Computed values

When cubic Cs3Re3S4I4 (Fm-3m) is calculated with r²SCAN+rVV10, the rms displacement along one axis at 0 K (Cs) is 0.053 Å, the rms displacement along one axis at 0 K (Re) is 0.030 Å, the rms displacement along one axis at 0 K (S) is 0.050 Å and the rms displacement along one axis at 0 K (I) is 0.050 Å.

When monoclinic ordered Mg0.8Zn0.2O (C2/m) is calculated with DFT (r2SCAN), the rms displacement along one axis at 0 K (Mg) is 0.047 Å, the rms displacement along one axis at 0 K (Zn) is 0.040 Å and the rms displacement along one axis at 0 K (O) is 0.051 Å.

We ran DFT (r2SCAN) on YMnSi (P4/nmm) and found that its rms displacement along one axis at 0 K (Y) is 0.038 Å, its rms displacement along one axis at 0 K (Mn) is 0.043 Å and its rms displacement along one axis at 0 K (Si) is 0.050 Å.

We ran DFT (r2SCAN) on double perovskite Nd2MgIrO6 and found that its rms displacement along one axis at 0 K (Nd) is 0.033 Å, its rms displacement along one axis at 0 K (Mg) is 0.047 Å, its rms displacement along one axis at 0 K (Ir) is 0.025 Å and its rms displacement along one axis at 0 K (O) is 0.055 Å.

When Co20Al3B6 (Fm-3m) is calculated with DFT (r2SCAN), the rms displacement along one axis at 0 K (Co) is 0.038 Å, the rms displacement along one axis at 0 K (Al) is 0.051 Å and the rms displacement along one axis at 0 K (B) is 0.058 Å.

When tetragonal Zr2Pd2InBi (I-42d) is calculated with DFT (r2SCAN), the rms displacement along one axis at 0 K (Zr) is 0.036 Å, the rms displacement along one axis at 0 K (Pd) is 0.035 Å, the rms displacement along one axis at 0 K (In) is 0.036 Å and the rms displacement along one axis at 0 K (Bi) is 0.030 Å.

We ran DFT (r2SCAN) on monoclinic Y4N2Te2S (C2/m) and found that its rms displacement along one axis at 0 K (Y) is 0.038 Å, its rms displacement along one axis at 0 K (N) is 0.056 Å, its rms displacement along one axis at 0 K (Te) is 0.039 Å and its rms displacement along one axis at 0 K (S) is 0.050 Å.

We ran DFT (r2SCAN) on trigonal BaRhSbO6 (P312) and found that its rms displacement along one axis at 0 K (Ba) is 0.040 Å, its rms displacement along one axis at 0 K (Rh) is 0.032 Å, its rms displacement along one axis at 0 K (Sb) is 0.033 Å and its rms displacement along one axis at 0 K (O) is 0.058 Å.

We ran DFT (r2SCAN) on hexagonal AuGaO2 (P63/mmc) and found that its rms displacement along one axis at 0 K (Au) is 0.031 Å, its rms displacement along one axis at 0 K (Ga) is 0.036 Å and its rms displacement along one axis at 0 K (O) is 0.050 Å.

When SrCa5Te6 (C2/m) is calculated with r²SCAN+rVV10, the rms displacement along one axis at 0 K (Sr) is 0.044 Å, the rms displacement along one axis at 0 K (Ca) is 0.055 Å and the rms displacement along one axis at 0 K (Te) is 0.040 Å.

When orthorhombic ZnV3O8 (Iba2) is calculated with r²SCAN+U, the rms displacement along one axis at 0 K (Zn) is 0.043 Å, the rms displacement along one axis at 0 K (V) is 0.038 Å and the rms displacement along one axis at 0 K (O) is 0.060 Å.

We ran DFT (r2SCAN) on trigonal BaHf(PO4)2 (P-3) and found that its rms displacement along one axis at 0 K (Ba) is 0.043 Å, its rms displacement along one axis at 0 K (Hf) is 0.030 Å, its rms displacement along one axis at 0 K (P) is 0.040 Å and its rms displacement along one axis at 0 K (O) is 0.063 Å.

When Mg3Fe2O7 (Cmc21) is calculated with r²SCAN+U, the rms displacement along one axis at 0 K (Mg) is 0.053 Å, the rms displacement along one axis at 0 K (Fe) is 0.037 Å and the rms displacement along one axis at 0 K (O) is 0.055 Å.

We ran r²SCAN+rVV10 on CeSe2Br2 (C2/m) and found that its rms displacement along one axis at 0 K (Ce) is 0.039 Å, its rms displacement along one axis at 0 K (Se) is 0.053 Å and its rms displacement along one axis at 0 K (Br) is 0.053 Å.

We ran DFT (r2SCAN) on monoclinic AuAsO4 (C2/c) and found that its rms displacement along one axis at 0 K (Au) is 0.032 Å, its rms displacement along one axis at 0 K (As) is 0.037 Å and its rms displacement along one axis at 0 K (O) is 0.061 Å.

When orthorhombic CoFeO(PO4) (Pnma) is calculated with r²SCAN+U, the rms displacement along one axis at 0 K (Co) is 0.041 Å, the rms displacement along one axis at 0 K (Fe) is 0.040 Å, the rms displacement along one axis at 0 K (P) is 0.039 Å and the rms displacement along one axis at 0 K (O) is 0.057 Å.

When hexagonal TbGa3 (P63/mmc) is calculated with DFT (r2SCAN), the rms displacement along one axis at 0 K (Tb) is 0.034 Å and the rms displacement along one axis at 0 K (Ga) is 0.044 Å.

We ran DFT (r2SCAN) on monoclinic MnCr2S4 (manganese thiochromite) (C2/m) and found that its rms displacement along one axis at 0 K (Mn) is 0.050 Å, its rms displacement along one axis at 0 K (Cr) is 0.042 Å and its rms displacement along one axis at 0 K (S) is 0.048 Å.

When SrCaMgSbAs (Cmc21) is calculated with r²SCAN+rVV10, the rms displacement along one axis at 0 K (Sr) is 0.047 Å, the rms displacement along one axis at 0 K (Ca) is 0.053 Å, the rms displacement along one axis at 0 K (Mg) is 0.059 Å, the rms displacement along one axis at 0 K (Sb) is 0.040 Å and the rms displacement along one axis at 0 K (As) is 0.043 Å.

When orthorhombic Hg(OH)F (mercury(II) hydroxide fluoride) (P212121) is calculated with DFT (r2SCAN), the rms displacement along one axis at 0 K (Hg) is 0.039 Å, the rms displacement along one axis at 0 K (O) is 0.064 Å, the rms displacement along one axis at 0 K (H) is 0.121 Å and the rms displacement along one axis at 0 K (F) is 0.074 Å.

When MgIn2TiO6 (R3) is calculated with DFT (r2SCAN), the rms displacement along one axis at 0 K (Mg) is 0.050 Å, the rms displacement along one axis at 0 K (In) is 0.033 Å, the rms displacement along one axis at 0 K (Ti) is 0.039 Å and the rms displacement along one axis at 0 K (O) is 0.054 Å.

When tetragonal Y2Cr2O7 (I41/a) is calculated with r²SCAN+U, the rms displacement along one axis at 0 K (Y) is 0.042 Å, the rms displacement along one axis at 0 K (Cr) is 0.038 Å and the rms displacement along one axis at 0 K (O) is 0.054 Å.

When KIn(TeO3)2 (Pnma) is calculated with DFT (r2SCAN), the rms displacement along one axis at 0 K (K) is 0.060 Å, the rms displacement along one axis at 0 K (In) is 0.035 Å, the rms displacement along one axis at 0 K (Te) is 0.037 Å and the rms displacement along one axis at 0 K (O) is 0.065 Å.

We ran DFT (r2SCAN) on o-MoRuP and found that its rms displacement along one axis at 0 K (Mo) is 0.033 Å, its rms displacement along one axis at 0 K (Ru) is 0.030 Å and its rms displacement along one axis at 0 K (P) is 0.042 Å.

When rhombohedral Ca2La3Sb3O14 (R-3m) is calculated with DFT (r2SCAN), the rms displacement along one axis at 0 K (Ca) is 0.050 Å, the rms displacement along one axis at 0 K (La) is 0.033 Å, the rms displacement along one axis at 0 K (Sb) is 0.028 Å and the rms displacement along one axis at 0 K (O) is 0.056 Å.

We ran DFT (r2SCAN) on monoclinic Mg2MnN2 (C2/m) and found that its rms displacement along one axis at 0 K (Mg) is 0.051 Å, its rms displacement along one axis at 0 K (Mn) is 0.042 Å and its rms displacement along one axis at 0 K (N) is 0.053 Å.

When hexagonal La3AgSiS7 (P63) is calculated with DFT (r2SCAN), the rms displacement along one axis at 0 K (Ag) is 0.043 Å, the rms displacement along one axis at 0 K (La) is 0.037 Å, the rms displacement along one axis at 0 K (Si) is 0.048 Å and the rms displacement along one axis at 0 K (S) is 0.052 Å.

We ran r²SCAN+U on monoclinic Ca3Mo2O7 (Cc) and found that its rms displacement along one axis at 0 K (Ca) is 0.048 Å, its rms displacement along one axis at 0 K (Mo) is 0.031 Å and its rms displacement along one axis at 0 K (O) is 0.057 Å.

We ran DFT (r2SCAN) on orthorhombic VCr2C (Cmcm) and found that its rms displacement along one axis at 0 K (V) is 0.040 Å, its rms displacement along one axis at 0 K (Cr) is 0.036 Å and its rms displacement along one axis at 0 K (C) is 0.055 Å.

We ran DFT (r2SCAN) on triclinic ordered Ga1.75Al0.25O3 (P-1) and found that its rms displacement along one axis at 0 K (Ga) is 0.036 Å, its rms displacement along one axis at 0 K (Al) is 0.043 Å and its rms displacement along one axis at 0 K (O) is 0.052 Å.

When CuGeAsS (R3m) is calculated with DFT (r2SCAN), the rms displacement along one axis at 0 K (Cu) is 0.051 Å, the rms displacement along one axis at 0 K (Ge) is 0.041 Å, the rms displacement along one axis at 0 K (As) is 0.041 Å and the rms displacement along one axis at 0 K (S) is 0.050 Å.

When tetragonal Ti3Pt4Bi2Sb2 (I-42m) is calculated with DFT (r2SCAN), the rms displacement along one axis at 0 K (Ti) is 0.041 Å, the rms displacement along one axis at 0 K (Pt) is 0.030 Å, the rms displacement along one axis at 0 K (Bi) is 0.031 Å and the rms displacement along one axis at 0 K (Sb) is 0.033 Å.